Calculated properties

compound & space group & system & functional & remark & result & expt. \\
\hline
scandium niobate (ScNbO4) & P-4m2, no. 115 & - & DFT (PBEsol) & - & lattice parameter a 3.482 Å; unit cell dimension c 5.159 Å; density 5.360 g/cm3; mean nearest-neighbour distance 2.006 Å; minimum first-shell coordination distance d_min of O 1.968 Å; longest O–neighbour distance in the first coordination sphere 2.044 Å & - \\
Mo3ReS5Se3 & P3m1 & -1.6% biaxial strain in the (0001) plane & PBE+D3(BJ) & - & lattice parameter a 3.160 Å; unit cell dimension c 24.54 Å; density 6.817 g/cm3; mean nearest-neighbour distance 2.424 Å; minimum first-shell coordination distance d_min of S 2.391 Å; longest S–neighbour distance in the first coordination sphere 2.399 Å & - \\
Ga2TeSe & Fmmm, no. 69 & +0.5% biaxial strain in the (001) plane & DFT (PBE) & - & lattice parameter a 6.596 Å; unit-cell parameter b 11.39 Å; unit cell dimension c 11.40 Å; density 5.367 g/cm3; mean nearest-neighbour distance 2.730 Å; minimum first-shell coordination distance d_min of Ga 2.475 Å & - \\
MnFeTe2 (manganese iron telluride) & P-3m1, no. 164 & -0.5% biaxial strain in the (0001) plane & DFT (PBEsol) & - & lattice parameter a 4.050 Å; unit cell dimension c 5.234 Å; density 8.176 g/cm3; mean nearest-neighbour distance 2.618 Å; minimum first-shell coordination distance d_min of Mn 2.617 Å; longest Mn–neighbour distance in the first coordination sphere 2.743 Å & - \\
Zr2CSi & R-3m, no. 166 & at 2 GPa & DFT (PBE) & doubtful & lattice parameter a 3.324 Å; ⟨d⟩ from the Zr site to its 3 NNs 2.309 Å & - \\
Bi2RuGaO6 (bismuth ruthenium gallium oxide) & P4/mmm, no. 123 & at 8 GPa & DFT (PBE) & - & lattice parameter a 3.865 Å; unit cell dimension c 7.886 Å; density 9.652 g/cm3; mean nearest-neighbour distance 2.090 Å; ⟨d⟩ from the Ga site to its 6 NNs 1.938 Å & - \\
GeSb2Se2Te2 & R3m, no. 160 & +1% uniaxial strain along [11-20] & rev-vdW-DF2 & - & lattice parameter a 4.161 Å; unit cell dimension c 39.79 Å; density 6.050 g/cm3; mean nearest-neighbour distance 2.875 Å; minimum first-shell coordination distance d_min of Te 2.813 Å; longest Te–neighbour distance in the first coordination sphere 3.189 Å & - \\
intermetallic CaCu5 & P6/mmm, no. 191 & +1% biaxial strain in the (0001) plane & r2SCAN meta-GGA & - & lattice parameter a 5.120 Å; unit cell dimension c 3.953 Å; density 6.620 g/cm3; mean nearest-neighbour distance 2.550 Å; minimum first-shell coordination distance d_min of Ca 2.956 Å; longest Ca–neighbour distance in the first coordination sphere 3.234 Å & unstrained CaCu5 (CaCu5 type, P6/mmm): a = 5.1, c = 4.1 Å \\
Sr2HfZrO6 (strontium hafnium zirconium oxide) & P21/c, no. 14 & +2.4% biaxial strain in the (001) plane & r2SCAN meta-GGA & - & lattice parameter a 8.384 Å; unit-cell parameter b 5.919 Å; unit cell dimension c 5.707 Å; density 6.343 g/cm3; mean nearest-neighbour distance 2.190 Å; minimum first-shell coordination distance d_min of Zr 2.097 Å & - \\
Cd2Mg2SeTe3 & Amm2, no. 38 & - & DFT (PBE) & - & lattice parameter a 4.567 Å; unit-cell parameter b 9.144 Å; unit cell dimension c 12.85 Å; density 4.550 g/cm3; mean nearest-neighbour distance 2.738 Å; minimum first-shell coordination distance d_min of Cd 2.728 Å & - \\
Ge3As4 & I-43d, no. 220 & - & DFT (PBEsol) & - & lattice parameter a 8.519 Å; density 5.560 g/cm3; mean nearest-neighbour distance 2.478 Å; minimum first-shell coordination distance d_min of Ge 2.478 Å; longest Ge–neighbour distance in the first coordination sphere 2.478 Å & - \\
intermetallic Au3AgCu4Sn4 & Amm2, no. 38 & - & DFT (PBEsol) & - & lattice parameter a 5.759 Å; unit-cell parameter b 5.829 Å; unit cell dimension c 12.70 Å; density 11.12 g/cm3; mean nearest-neighbour distance 2.672 Å & - \\
ZrTi4N5 (zirconium titanium nitride) & Immm, no. 71 & - & r2SCAN meta-GGA & - & lattice parameter a 3.049 Å; unit-cell parameter b 4.330 Å; unit cell dimension c 15.29 Å; density 5.804 g/cm3; mean nearest-neighbour distance 2.126 Å & - \\
Al2PSb & R3m & at 4 GPa & DFT (PBEsol) & - & lattice parameter a 4.030 Å; unit cell dimension c 19.90 Å; density 3.680 g/cm3; mean nearest-neighbour distance 2.409 Å; minimum first-shell coordination distance d_min of Sb 2.551 Å; longest Sb–neighbour distance in the first coordination sphere 2.608 Å & - \\
AgInCr2O8 (silver indium chromium oxide) & I-4, no. 82 & -0.8% biaxial strain in the (001) plane & DFT (PBE) & doubtful & lattice parameter a 4.920 Å; unit cell dimension c 11.78 Å; density 5.296 g/cm3; mean nearest-neighbour distance 1.784 Å; minimum first-shell coordination distance d_min of Ag 2.396 Å; longest Ag–neighbour distance in the first coordination sphere 2.541 Å & - \\
high-temperature hexagonal cesium copper trichloride & - & - & DFT (PBE) & - & lattice parameter a 7.343 Å; unit cell dimension c 6.038 Å; density 3.566 g/cm3; mean nearest-neighbour distance 2.701 Å & a = 7.212, c = 6.141 Å (α, single crystal, 430 K, X-ray diffraction) \\